{"formula": "polar Pca2₁ phase of HfO₂ with 6.25 cat.% Nb and N on 3.12% of anion sites", "case": "stress-free, single Hf₃₀Nb₂O₆₂N₂ special quasirandom structure, collective polarization reversal through the Pbcm intermediate with oxygen crossing the cation planes", "xc": "HSE06 on r2SCAN+rVV10 geometries", "calculated energy band gap (at the transition state) [eV]": 4.62}
{"formula": "polar orthorhombic (Pca21) Hf0.5Zr0.5O2 with Ca on 6.25% of the cation sites and Nb on 12.5% of the cation sites", "case": "stress-free, one quasi-random Hf13Zr13Nb4Ca2O64 cell, uniform polarization reversal with the polar and spacer layers swapping roles", "xc": "HSE06 on r2SCAN+rVV10 geometries", "calculated energy band gap (at the transition state) [eV]": 4.56}
{"formula": "(Zn, Zr)-codoped AlN in the rocksalt structure (4.17% and 4.17% of cation sites, respectively)", "case": "zero pressure, one Al₄₄Zn₂Zr₂N₄₈ SQS", "xc": "r2SCAN+rVV10", "remark": "the same calculation in HSE06 missed its lab check", "calculated energy band gap (counting any defect levels) [eV]": 3.05}
{"formula": "Hf₀.₅Zr₀.₅O₂ + 6.25 at.% Mg (cation basis), orthorhombic Pbca, antipolar, with 3.12% of O sites empty to balance the dopant charge", "case": "zero pressure, one Hf₁₅Zr₁₅Mg₂O₆₂ SQS", "xc": "GGA-PBEsol", "remark": "not checked against measurements", "calculated energy band gap (counting any defect levels) [eV]": 3.75}
{"formula": "the 180° domain wall on (10-10) in wurtzite ZnS", "case": "the zigzag inversion boundary IDB*", "xc": "r2SCAN+rVV10", "remark": "not checked against measurements; small changes of the gap are unreliable", "calculated energy band gap (of a single domain, on the supercell's k-mesh) [eV]": 2.78, "calculated energy band gap (with the walls, on the supercell's k-mesh) [eV]": 2.81, "valence band maximum relative to that of a single domain [eV]": 0.00, "conduction band minimum relative to that of a single domain [eV]": 0.03}
{"formula": "wurtzite-type GaN with magnesium substituted on 25% and niobium on 12.5% of the cation sites", "case": "zero pressure, one Ga₃₀Mg₁₂Nb₆N₄₈ SQS", "xc": "HSE", "remark": "this method missed its lab check", "calculated energy band gap (counting any defect levels) [eV]": 2.50}
{"formula": "polar Pca2₁ HfO₂ with cation-site fractions of 12.5% In and 12.5% Ta", "case": "zero pressure, single Hf₂₄In₄Ta₄O₆₄ SQS realization, uniform (no nucleation or domain walls) switching through the tetragonal phase", "xc": "HSE06 on r2SCAN+rVV10 geometries", "remark": "the tetragonal structure is no minimum here, so the path may pass by others", "calculated energy band gap (at the transition state) [eV]": 5.31}
{"formula": "Hf₀.₅Zr₀.₅O₂:Y (Pca2₁, 6.25% cation-site substitution, 1.56% of O sites vacant for charge balance)", "case": "(001) film biaxially strained by 0%, one Hf₁₅Zr₁₅Y₂O₆₃ SQS, P reversal in 32 f.u., lowest path found, path unconstrained", "xc": "HSE06 on r2SCAN+rVV10 geometries", "calculated energy band gap (at the transition state) [eV]": 5.23}
{"formula": "monoclinic HfO₂, space group P21/c, doped with boron (12.5% of cation sites) and containing 3.12% compensating oxygen vacancies", "case": "zero pressure, one Hf₂₈B₄O₆₂ SQS", "xc": "HSE", "remark": "not checked against measurements", "calculated energy band gap (counting any defect levels) [eV]": 5.68}
{"formula": "anatase-phase TiO₂ with 2 B substituted for Ti and 1 O atom removed in a cell of 12 formula units", "case": "most stable configuration found, fully relaxed cell, P1 symmetry", "xc": "DD-PBE0 on r2SCAN+rVV10 geometries", "remark": "not checked against measurements", "calculated energy band gap [eV]": 4.10}
{"formula": "the 180° domain wall on (31-40) in wurtzite BeO", "case": "an IDB* with a kink every 3½ cells, whose step moves those kinks, at -2% biaxial strain across the polar axis", "xc": "r2SCAN+rVV10", "remark": "not checked against measurements; small changes of the gap are unreliable", "calculated energy band gap (of a single domain, on the supercell's k-mesh) [eV]": 8.84, "calculated energy band gap (with the walls, on the supercell's k-mesh) [eV]": 8.85, "valence band maximum relative to that of a single domain [eV]": -0.02, "conduction band minimum relative to that of a single domain [eV]": -0.01}
{"formula": "5-layer stack of WSe2 in AbA BaB CbC BcB CbC stacking", "case": "stacking written from the bottom layer up, anion sites capitalized", "xc": "HSE06 on r2SCAN+rVV10 geometries", "remark": "not checked against measurements", "calculated energy band gap [eV]": 1.61}
{"formula": "wurtzite Al₀.₆₇Sc₀.₃₃N doped with 8.33% Ga on the cation sites", "case": "(0001) film, -3% epitaxial strain, one Al₂₈Sc₁₆Ga₄N₄₈ SQS supercell", "xc": "HSE06 on r2SCAN+rVV10 geometries", "remark": "this method missed its lab check", "calculated energy band gap (counting any defect levels) [eV]": 4.82}
{"formula": "Y-doped layered hexagonal Al₀.₇₅Sc₀.₂₅N (16.7% of cation sites, layers held flat)", "case": "pinned to the wurtzite polymorph's (0001) surface mesh, biaxial in-plane strain of -2%, cation disorder from a single Al₂₈Sc₁₂Y₈N₄₈ SQS", "xc": "GGA-PBEsol", "remark": "the same calculation in HSE06 missed its lab check", "calculated energy band gap (counting any defect levels) [eV]": 1.21}
{"formula": "monoclinic ZrO₂, space group P21/c, doped with strontium (6.25% of cation sites) and containing 3.12% compensating oxygen vacancies", "case": "epitaxial constraint: polar phase (001), biaxial strain -2%, orientation of lowest energy for this phase, 1 SQS, Zr₃₀Sr₂O₆₂", "xc": "HSE06 on r2SCAN+rVV10 geometries", "remark": "not checked against measurements", "calculated energy band gap (counting any defect levels) [eV]": 5.00}
{"formula": "tetragonal (P42/nmc) phase of HfO₂ doped with Sr on 3.12% of cation sites, with 1.56% of the O sites vacant for charge compensation", "case": "epitaxial constraint: polar phase (001), biaxial strain -2%, orientation of lowest energy for this phase, 1 SQS, Hf₃₁SrO₆₃", "xc": "LDA", "remark": "not checked against measurements; the tetragonal cell is distorted, and is tetragonal only on average", "calculated energy band gap (counting any defect levels) [eV]": 4.17}